DFT results

We ran PET-OMAD-S (machine-learned potential) on CN₂NbZr₂ in P3m1, trigonal and found that its lowest optical phonon at the zone centre (negative if imaginary) is 137.3 cm⁻¹.